First-principles data

Cs5Ga2 in P4/mmm
functional: r²SCAN
calculated density: 2.48 g/cm³
E_hull (compound itself excluded from the hull): 35 meV per atom
cohesive energy per atom: 1.37 eV per atom
electronic DOS g(E_F): 0.47 per eV per atom

triclinic HgHf₂Zr₃Ta₂O₁₆ in P1, (110) slab
functional: r²SCAN
γ_surf: 1.22 J/m^2

monoclinic GeO₂ (germanium(IV) oxide) in C2/m
functional: HSE06
formation energy per atom: -1.67 eV per atom
lab value: GeO2 (amorphous): formation enthalpy -1.856 eV/atom (298 K)

orthorhombic VF₂ (vanadium difluoride) in Pnma
functional: r2SCAN+U
net spin moment: 0.00 μB/atom

LiPd2Be15 in P-6m2, (10-10) surface
functional: r²SCAN
γ_surf: 2.14 J/m^2

Zn2AsI in I-42d
functional: r²SCAN
formation energy per atom: -0.41 eV per atom

tetragonal AgAl₄Sb₃Te₂ in I-4m2
functional: r2SCAN+rVV10
calculated density: 4.68 g/cm³
E_hull (compound itself excluded from the hull): 13 meV per atom
cohesive energy per atom: 3.44 eV per atom

tetragonal Sc₄NbN₅ in I4/m
functional: r²SCAN
calculated density: 5.13 g/cm³
E_hull (compound itself excluded from the hull): 36 meV per atom
cohesive energy per atom: 6.67 eV per atom
electronic DOS g(E_F): 0.25 per eV per atom

AlNbO3 in Pmn21
functional: HSE06
calculated minimum vertical gap between the valence and conduction bands: 2.22 eV

tetragonal PbPdO₂ (lead palladium oxide) in I4/mmm
functional: r²SCAN
formation energy per atom: -0.89 eV per atom

rhombohedral Sr₂Mg₂Cu₃Zn₁₂ in R-3m, spin-orbit: if heavy
functional: r²SCAN
ρ_ph(300 K) along the best-conducting direction (r2SCAN, SOC-corrected where applicable): 15.44 μΩ·cm
r2SCAN electrical resistivity anisotropy ratio (max/min, including any SOC correction): 1.19
Ziman resistivity ρ_e-ph at T = 77 K (r²SCAN plus SOC correction, if any): 3.07 μΩ·cm
temperature coefficient of the phonon-limited resistivity at 300 K (r2SCAN, with any spin-orbit correction): 0.354 % per K
τ_Drude (300 K, r2SCAN, SOC-corrected where applicable): 11.5 fs
plasma frequency (r2SCAN, with any SOC correction): 4.96 eV

tetragonal CaGeN₂ in P4₁2₁2
functional: HSE06
calculated E_g: 4.07 eV